First-principles data

PrYbSe3(0 1 1) (Cmcm, No. 63), Se-terminated, with Se, Se and Pr2Yb2 beneath by r²SCAN+rVV10 → surface energy 0.69 J/m2
CaO2 (calcium peroxide) (C2/c, No. 15), (1 1 1)-oriented surface, O-terminated, with Ca, O and O beneath by DFT (r2SCAN) → surface energy 0.79 J/m2
Zn2SnGeN4(1 2 0) (Pmn21, No. 31), ZnN-terminated, with Sn, N and ZnN beneath by DFT (r2SCAN) → surface energy 1.51 J/m2
La2(HPO3)3·H2O(1 0 0) (C2/c, No. 15), HO-terminated, with H beneath by DFT (r2SCAN) → surface energy 0.31 J/m2
Hf3Sn2S8(1 0 0) (C2/m, No. 12), Sn-terminated, with 4 S beneath by DFT (r2SCAN) → surface energy 0.12 J/m2
InSiO3(10-10) (P-31m, No. 162), terminated by 2 O, with Si beneath by DFT (r2SCAN) → surface energy 0.96 J/m2
CuCd2GaSe4(1 0 1) (I-42m, No. 121), terminated by a half-occupied layer of Cu, with Se beneath by r²SCAN+rVV10 → surface energy 0.56 J/m2
RhSi3P3(0 0 1) (P21, No. 4), P-terminated, with SiP beneath by DFT (r2SCAN) → surface energy 1.23 J/m2
PtSnTe (P213), (100) surface, ending in SnTe over 2 Pt by DFT (r2SCAN) → surface energy 0.77 J/m2
Sr2Cu(AsO4)2 (C2/m), (20-1) surface, ending in Sr over O by DFT (r2SCAN) → surface energy 0.59 J/m2
Pr6N3S4Br(1 0 2) (Pnma, No. 62), S-terminated, with 2 Pr beneath by DFT (r2SCAN) → surface energy 0.83 J/m2
SrZr(BO3)2(01-12) (R-3, No. 148), O-terminated, with B, O, O and SrZr beneath by DFT (r2SCAN) → surface energy 0.72 J/m2
Y2Cu2O5 (Pnma), (001) surface, ending in CuO2 over Y2CuO3 by DFT (r2SCAN) → surface energy 0.97 J/m2
VSe5 (Cmcm), (010) surface, ending in 2 Se over Se by r²SCAN+rVV10 → surface energy 0.15 J/m2
AgGaS2 (Pna21), (110) surface, ending in AgS over Ag by DFT (r2SCAN) → surface energy 0.55 J/m2
Zr3TiBi2(0 0 1) (Immm, No. 71), Zr-terminated, with Bi beneath by DFT (r2SCAN) → surface energy 0.93 J/m2
Zr2Ag(1 0 3) (I4/mmm, No. 139), Zr2Ag-terminated, with Zr2Ag beneath by DFT (r2SCAN) → surface energy 1.62 J/m2
Ni3ZnB2 (C2/m), (100) surface, ending in Ni over B by DFT (r2SCAN) → surface energy 2.30 J/m2
CaPtF6 (calcium hexafluoroplatinate) (P-31c, No. 163), (11-20)-oriented surface, F-terminated, with 2 F beneath by DFT (r2SCAN) → surface energy 0.41 J/m2
Tutton salt Rb2Ni(SeO4)2·6H2O(0 1 0), O-terminated, with OH beneath by r²SCAN+U → surface energy 0.33 J/m2
La4As2O3S6(1 1 0) (Iba2, No. 45), S-terminated, with As, S and La beneath by DFT (r2SCAN) → surface energy 0.49 J/m2
InAlCl4 (Pnma), (001) surface, ending in 2 Cl over In, Al and Cl by r²SCAN+rVV10 → surface energy 0.16 J/m2
Ca3SiO(0 1 1) (Imma, No. 74), terminated by a half-occupied layer of O, with 2 Ca beneath by DFT (r2SCAN) → surface energy 1.25 J/m2
Sr4Sn3O10(0 0 1) (I4/mmm, No. 139), O-terminated, with Sr beneath by DFT (r2SCAN) → surface energy 0.86 J/m2
LuGa2(0 0 1) (Imma, No. 74), Lu-terminated, with 2 Ga beneath by DFT (r2SCAN) → surface energy 1.21 J/m2
TlSe-type InGaSe2(2 1 1), InGa-terminated, with Se beneath by r²SCAN+rVV10 → surface energy 0.41 J/m2
MgPt7Ge2(1 0 1) (I4/mmm, No. 139), terminated by a half-occupied layer of Mg, with Pt beneath by DFT (r2SCAN) → surface energy 1.76 J/m2
Lu2Si2O7 (lutetium pyrosilicate) (P21/c, No. 14), (0 0 1)-oriented surface, terminated by a half-occupied layer of O, with Si, O, Lu, O, O, O, Lu, O, Si and 2 O beneath by DFT (r2SCAN) → surface energy 1.55 J/m2
Ni5O4(AsO4)2(0 1 0) (C2/m, No. 12), Ni2O4-terminated, with NiO4As2 beneath by DFT (r2SCAN) → surface energy 1.39 J/m2
K3SmAs2S8 (C2/c), (110) surface, ending in half a plane of K over As by r²SCAN+rVV10 → surface energy 0.45 J/m2
La2MoO5 (I4/m), (211) surface, ending in 4 O over MoO by r²SCAN+U → surface energy 0.73 J/m2
Ca4Ni3(CN)2C(0 1 0) (C2/m, No. 12), Ca4Ni3(CN)2C-terminated, with Ca4Ni3(CN)2C beneath by DFT (r2SCAN) → surface energy 1.10 J/m2